DFT results

the Rh(111) surface step CH3CH(CH3)OH(a) → CH3C(CH3)OH(a) + H(a) (1.9 MeCp/nm² preadsorbed) (1.57 nm² cell) was studied in rev-vdW-DF2, where its length of the breaking C-H bond in the transition state equals 1.57 Å, its magnitude of the TS imaginary frequency with the slab atoms held fixed equals 884 cm^-1, its total net Bader charge of the adsorbed species in the TS geometry equals -0.04 e and its zero-point vibrational energy correction to the forward reaction barrier equals -0.19 eV.

the reaction cyclo[CH2CHCHCHCHCH]* → C6H6* + H* on Si/Ti-terminated Ti5Si3(0001) was studied in rev-vdW-DF2 (remark: the program warned about an electronic state), where its length of the breaking C-H bond in the transition state equals 1.75 Å, its magnitude of the TS imaginary frequency with the slab atoms held fixed equals 702 cm^-1 and its zero-point vibrational energy correction to the forward reaction barrier equals -0.17 eV.

Within rev-vdW-DF2, the reaction Ru(C6H6)(chd)* → Ru(cyclo[CH2CHCHCHCHCH])(C6H6)* + H* on Al-terminated RuAl(100) precovered with 1.9 CH3CH(CH2)CH3 per nm² (1.61 nm² cell, chd: 1,3-cyclohexadiene) is found to have a length of the breaking C-H bond in the transition state of 1.59 Å, a magnitude of the TS imaginary frequency with the slab atoms held fixed of 1300 cm^-1, a total net Bader charge of the adsorbed species in the TS geometry of -0.69 e and a zero-point vibrational energy correction to the forward reaction barrier of -0.12 eV.

Within rev-vdW-DF2, the splitting of surface-bound CH3OH into surface-bound CH2OH and H on the ruthenium (10-15) surface already carrying 1.8 ethylcyclopentadienyl ligands per square nanometer (1.69 nm² cell) is found to have a length of the breaking C-H bond in the transition state of 1.44 Å, a magnitude of the TS imaginary frequency with the slab atoms held fixed of 873 cm^-1, a total net Bader charge of the adsorbed species in the TS geometry of -0.15 e and a zero-point vibrational energy correction to the forward reaction barrier of -0.16 eV.

the elementary step CHCOH* + * → CCOH* + H* on Ir(100) was studied in rev-vdW-DF2, where its length of the breaking C-H bond in the transition state equals 1.50 Å, its magnitude of the TS imaginary frequency with the slab atoms held fixed equals 862 cm^-1, its total net Bader charge of the adsorbed species in the TS geometry equals -0.31 e and its zero-point vibrational energy correction to the forward reaction barrier equals -0.15 eV.

CH3CH(CH3)OH(ads) → CH3C(CH3)OH(ads) + H(ads) on Mo(110) at an O precoverage of 10.7 nm⁻² (1.12 nm² cell) was studied in rev-vdW-DF2 (remark: the layer has a lower arrangement that the search missed), where its length of the breaking C-H bond in the transition state equals 1.54 Å, its magnitude of the TS imaginary frequency with the slab atoms held fixed equals 779 cm^-1, its total net Bader charge of the adsorbed species in the TS geometry equals -0.23 e and its zero-point vibrational energy correction to the forward reaction barrier equals -0.18 eV.

cyclo[CCHCHCHCH]* + * → cyclo[CCCHCHCH]* + H* on Al/Cu-terminated CuAl(001) of the η2 phase, Miller indices referred to axes with b < c < a was studied in rev-vdW-DF2, where its length of the breaking C-H bond in the transition state equals 1.76 Å, its magnitude of the TS imaginary frequency with the slab atoms held fixed equals 1029 cm^-1, its total net Bader charge of the adsorbed species in the TS geometry equals -1.84 e and its zero-point vibrational energy correction to the forward reaction barrier equals -0.17 eV.

C2H2* → CHC* + H* on Ru/Si-terminated RuSi(110) (CsCl-type) with 14.4 Si per nm² already adsorbed (0.97 nm² cell) was studied in rev-vdW-DF2 (remark: the barrier may be too high, as the path starts above the reactants' lowest state; the surface itself rearranges; the barrier may be too low, as DFT didn't follow the whole path), where its length of the breaking C-H bond in the transition state equals 1.56 Å, its magnitude of the TS imaginary frequency with the slab atoms held fixed equals 815 cm^-1, its total net Bader charge of the adsorbed species in the TS geometry equals -2.75 e and its zero-point vibrational energy correction to the forward reaction barrier equals -0.16 eV.

Within rev-vdW-DF2, the reaction CoCp(CO)2* → Co(cyclo[CCHCHCHCH])(CO)2* + H* on Si-terminated CoSi2(111) precovered with 6.1 I per nm² (1.49 nm² cell) (remark: the layer rearranges into a higher form than its reference, and a lower one may exist; the search may have missed a lower arrangement of the layer) is found to have a length of the breaking C-H bond in the transition state of 1.24 Å, a magnitude of the TS imaginary frequency with the slab atoms held fixed of 217 cm^-1, a total net Bader charge of the adsorbed species in the TS geometry of -0.44 e and a zero-point vibrational energy correction to the forward reaction barrier of -0.16 eV.

Within rev-vdW-DF2, the reaction Cu(acac)2* → Cu(CH3C(O)CHC(CH2)O)(acac)* + H* on Al/Cu-terminated θ-CuAl2(101) (acac: acetylacetonate) (remark: it probably has a faster way to split) is found to have a length of the breaking C-H bond in the transition state of 1.75 Å, a magnitude of the TS imaginary frequency with the slab atoms held fixed of 654 cm^-1, a total net Bader charge of the adsorbed species in the TS geometry of -2.78 e and a zero-point vibrational energy correction to the forward reaction barrier of -0.16 eV.